Computed values

## WMoSe4 (space group Pmmn), 2D form, 2-layer slab
DFT-HSE06 results
valence band maximum below the vacuum level: 5.42 eV

## villiaumite (sodium fluoride), (001) surface plane, film 4.5 angstroms in thickness
r²SCAN+D3(BJ) results
valence band maximum below the vacuum level: 7.19 eV

## Zn2SeTe (space group P3m1), (11-20) surface plane, film 6.3 angstroms in thickness
HSE06@PBE results
valence band maximum below the vacuum level: 6.19 eV

## wurtzite indium(III) antimonide, (11-20) surface plane, film 7.0 angstroms in thickness
DFT (LDA) results
valence band maximum below the vacuum level: 5.00 eV
experiment: InSb (F-43m): ionisation energy = 4.77 eV (photothreshold)